Calculated properties

Within DFT (r2SCAN), the recoil ejection of Cl from the surface of H-terminated Si(100)-(2×1) (initially one H per dimer atom) with 5.1 H atoms per nm² replaced by Cl (kick along the outward normal to the Cl atom, which has 1 Cl-Si bond to the surface and is outermost, 1.18 nm² cell at 0 K) (remark: Bader's method divides the host's own bonds unreliably) is found to have an average QTAIM charge of the Si atoms directly bonded to it before the impulse of 0.66 e.